DFT results

* Zr2Sc2Se5S in Pm: hybrid DFT (HSE06) calculated VBM–CBM gap 0.00 eV
* BaZn2AlGe in I4mm, (100) surface, 6.7 Å film: DFT-PBEsol calculated VBM–CBM gap 0.00 eV
* intermetallic NiAgIn2 in Imm2, (010) facet, 4.3 Å film: PBEsol+DMFT calculated VBM–CBM gap 0.00 eV
* Cu2Ag2TeO6 in C2/m, (010) facet, 4.4 Å film: HSEsol (remark: not the ground state) calculated VBM–CBM gap 1.40 eV